{"formula": "AlB2-type HfB2", "sg": "P6/mmm", "xc": "PBEsol", "PBEsol (∂P/∂T)_V at room temperature [MPa/K]": 3.76, "magnitude of the average linear CTE at room temperature from PBEsol [ppm/°C]": 4.9}
{"formula": "ZrAuAl", "sg": "F-43m", "xc": "PBEsol", "PBEsol (∂P/∂T)_V at room temperature [MPa/K]": 2.87, "PBEsol magnitude of the thermal pressure coefficient αK_T at room temperature [MPa/K]": 2.87}